| compound | symmetry | functional | atomic volume [Å³ per atom] |
|---|---|---|---|
| SrMgBr4 | P4/mmm | PBE | 30.5 |